Q: What does r²SCAN give for BaDyIO6 in P312?
A: The mean Bader atomic volume of barium is 26.6 Å³, the mean Bader atomic volume of dysprosium is 14.2 Å³, the mean Bader atomic volume of iodine is 8.4 Å³ and the mean Bader atomic volume of oxygen is 16.9 Å³.

Q: What does r²SCAN give for K₃Tb₂DyO₆ in C2/m?
A: The mean Bader atomic volume of potassium is 18.6 Å³, the mean Bader atomic volume of terbium is 14.3 Å³, the mean Bader atomic volume of dysprosium is 13.8 Å³ and the mean Bader atomic volume of oxygen is 16.0 Å³.

Task: estimate the r²SCAN result for Ta₂W₃Mo₂ in C2/m.
Answer: mean Bader atomic volume of tantalum 14.7 Å³, mean Bader atomic volume of tungsten 17.5 Å³ and mean Bader atomic volume of molybdenum 16.1 Å³

Q: What does r²SCAN give for Ca₁₂Ni₆In in Im3̄?
A: The mean Bader atomic volume of calcium is 18.3 Å³, the mean Bader atomic volume of nickel is 35.2 Å³ and the mean Bader atomic volume of indium is 67.5 Å³.

Task: estimate the r²SCAN result for BaAuF₄ in I4/mcm.
Answer: mean Bader atomic volume of barium 23.8 Å³, mean Bader atomic volume of gold 21.3 Å³ and mean Bader atomic volume of fluorine 15.4 Å³

Q: What does r²SCAN give for YRhSi2 in Cmcm?
A: The mean Bader atomic volume of yttrium is 15.2 Å³, the mean Bader atomic volume of rhodium is 21.6 Å³ and the mean Bader atomic volume of silicon is 16.9 Å³.

Q: What does r2SCAN+rVV10 give for Cs3CePa3Se8 in R-3m?
A: The mean Bader atomic volume of cesium is 38.5 Å³, the mean Bader atomic volume of cerium is 21.4 Å³, the mean Bader atomic volume of protactinium is 22.5 Å³ and the mean Bader atomic volume of selenium is 37.9 Å³.

Task: estimate the r2SCAN+rVV10 result for CaIn₂As₂ in P6₃/mmc.
Answer: mean Bader atomic volume of calcium 14.2 Å³, mean Bader atomic volume of indium 26.0 Å³ and mean Bader atomic volume of arsenic 33.0 Å³

Q: What does r2SCAN+rVV10 give for Hg₃ZrSe₂Cl₆ in P3̄m1?
A: The mean Bader atomic volume of mercury is 24.0 Å³, the mean Bader atomic volume of zirconium is 11.7 Å³, the mean Bader atomic volume of selenium is 30.9 Å³ and the mean Bader atomic volume of chlorine is 31.9 Å³.

Task: estimate the r²SCAN result for Eu2RhSbO7 in Imma.
Answer: mean Bader atomic volume of europium 15.1 Å³, mean Bader atomic volume of rhodium 12.0 Å³, mean Bader atomic volume of antimony 9.1 Å³ and mean Bader atomic volume of oxygen 12.6 Å³

Q: What does r2SCAN+rVV10 give for K₂LiScCl₆ in P2₁/c?
A: The mean Bader atomic volume of potassium is 20.8 Å³, the mean Bader atomic volume of lithium is 3.7 Å³, the mean Bader atomic volume of scandium is 9.5 Å³ and the mean Bader atomic volume of chlorine is 31.1 Å³.

Task: estimate the r²SCAN result for Sc₃Zr₃Al₂ in Pmmm.
Answer: mean Bader atomic volume of scandium 13.8 Å³, mean Bader atomic volume of zirconium 23.4 Å³ and mean Bader atomic volume of aluminum 28.9 Å³

Q: What does r²SCAN give for HfPd5Ge in P4/mmm?
A: The mean Bader atomic volume of hafnium is 12.4 Å³, the mean Bader atomic volume of palladium is 17.3 Å³ and the mean Bader atomic volume of germanium is 13.2 Å³.

Task: estimate the r²SCAN result for Sc₆RuGa₅ in Cmmm.
Answer: mean Bader atomic volume of scandium 11.6 Å³, mean Bader atomic volume of ruthenium 26.8 Å³ and mean Bader atomic volume of gallium 24.2 Å³

Q: What does r²SCAN give for Sc₃Mg₃Pd₂Pt in P6̄2m?
A: The mean Bader atomic volume of scandium is 12.6 Å³, the mean Bader atomic volume of magnesium is 6.6 Å³, the mean Bader atomic volume of palladium is 36.4 Å³ and the mean Bader atomic volume of platinum is 41.9 Å³.

Q: What does r2SCAN+U give for RbEuMnO₃ in Cmcm?
A: The mean Bader atomic volume of rubidium is 27.8 Å³, the mean Bader atomic volume of europium is 16.4 Å³, the mean Bader atomic volume of manganese is 11.6 Å³ and the mean Bader atomic volume of oxygen is 18.4 Å³.